Calculated properties

PET-OMat-S (machine-learned potential) predicts that In<sub>5</sub>Ga<sub>2</sub>PSb<sub>6</sub> (R3m) has a volume of 33.2 Å^3/atom. SevenNet-l3i5 (machine-learned potential) predicts that TiIrO<sub>4</sub> (P-42<sub>1</sub>m) has a volume of 10.9 Å^3/atom. HSE predicts that YOs<sub>2</sub>Ge<sub>2</sub> (I4/mmm) has a volume of 17.7 Å^3/atom. PET-OMAD-S (machine-learned potential) predicts that RuAl2 (Fddd) (+1% biaxial strain in the (001) plane) has a volume of 13.9 Å^3/atom. r²SCAN predicts that HfTa<sub>2</sub>W<sub>8</sub> (C2/m) (uniaxial [001] strain of +0.75%) has a volume of 16.6 Å^3/atom. r²SCAN predicts that Pt<sub>2</sub>AuSn<sub>4</sub> (R-3m) ((0001) biaxial strain, ε = +1%) has a volume of 22.4 Å^3/atom. PET-OMat-S (machine-learned potential) predicts that CaOsCoC<sub>2</sub> (I-4m2) has a volume of 13.3 Å^3/atom. EAM (force field) predicts that Ag<sub>2</sub>AuCu<sub>5</sub> (Amm2) (at 15 GPa) has a volume of 12.6 Å^3/atom.